DFT results

Task: estimate the r²SCAN result for orthorhombic Pt₂Mg₅ (Ibam).
Answer: resistivity × MFP, worst axis 14.7 ×10⁻¹⁶ Ω m²